Simulation summary

rev-vdW-DF2 run on adsorbed CO on ZrSi2(021) (axes c < a < b) with Si termination finished: smallest bond length between C of the adsorbate and Zr of the surface = 2.26 Å, internal C-O bond length of the adsorbate = 1.15 Å